{"compound": "HfZrO4", "space_group": "Pc", "system": "C on O's site next to Ti on Hf's site, polar orthorhombic phase, Hf and Zr in alternate (001) planes, charge +2, on the O site with 2 Hf at 2.04 to 2.13 Å and 1 Zr at 2.17 Å, atom: Ti with 6 O at 1.95 to 2.21 Å and 1 C at 1.98 Å, part of the defect", "method": "HSE06 ΔSCF on r2SCAN geometries", "remark": "such values missed their lab check, which had only other elements", "Ti 2p BE shift referenced to the titanium-on-hafnium defect with charge 0 [eV]": -1.73}
{"compound": "H-saturated Ge(111) (one H bonded to each top Ge atom) after 0.8 HCl per nm² have been adsorbed", "system": "simulation cell with a 1.25 nm² cross-section parallel to the surface", "method": "r2SCAN+rVV10", "remark": "a rebuilt layer, which a real surface needn't reach; from a provisional projection", "average back-bond ICOHP to Ge before surface modification (bonds that stay intact, surface Ge that receives 1 added Cl) [eV]": -5.29, "ICOHP_avg,after of retained Ge–Ge back bonds for surface Ge coordinated by 1 added Cl [eV]": -5.14}